Calculated properties

| formula | symmetry | case | theory | remark | result |
|---|---|---|---|---|---|
| YLuGe2O7 | C2 | - | SevenNet-l3i5 (machine-learned potential) | - | volume per atom 14 Å³ per atom |
| InGaSeS | - | sheet | DFT (PBEsol) | doubtful | directionally averaged hole effective mass (harmonic mean) 3.560 m₀ |
| intermetallic TaMn2Al | Fm-3m | (110) facet, 4.2 Å thin film | DFT (PBEsol) | - | work function φ 4.6 eV |
| copper chromium disulfide | R3m | - | DFT-LDA | - | magnetization M 0.8 μB per atom |
| Ga2SeS | - | two-dimensional crystal | revTPSS | - | ionization energy 6.1 eV |
| pyrite iron disulphide | Pa-3 | (001) facet, 5.3 Å thin film | DFT (PBE) | doubtful | conduction band minimum below the vacuum level 4.3 eV |
| intermetallic RuIr | R-3m | - | DFT (PBE) | - | mean density of states in a window of roughly ±0.2 eV centred on EF 0.897 states/eV per atom; mean Fermi velocity ⟨vF⟩ 7.080 10⁵ m/s |
| intermetallic RuRh | R-3m | - | DFT (PBEsol) | - | lattice constant a 2.662 Å; c-axis lattice parameter 13.11 Å; density 12.63 g cm⁻³; mean nearest-neighbor separation 2.662 Å; minimum nearest-neighbour distance 2.662 Å |
| tungsten titanium oxide WTiO4 | Cmmm | (010) facet, 6.9 Å thin film | PET-OMAD-S (machine-learned potential) | - | γ_surf 0.9 J/m2 |
| titanium tungsten silicide Ti2WSi6 | C222 | Zr on the Ti site (Zr_Ti), 1/8 substitution | DFT (PBE) | - | mean density of states in a window of roughly ±0.4 eV centred on EF 0.294 states/eV per atom |
| manganese(II) selenite | Pnma | (100) facet, 6.0 Å thin film | HSE06 hybrid DFT | not the ground state | largest local magnetic moment (spin contribution) 4.574 Bohr magnetons |
| Al2PAs | R3m | - | HSE06 hybrid DFT | - | calculated band-gap energy 2.0 eV |